Computed values

1. diffusion of the pair of substitutional Sn and a vacancy on Ni sites along the (011) twin boundary in MnP-type NiSi: RPBE (remark: not checked against measurements; the defect's lowest form includes an antisite, and might come apart) segregation energy relative to the same defect in bulk NiSi (negative = favourable) -0.67 eV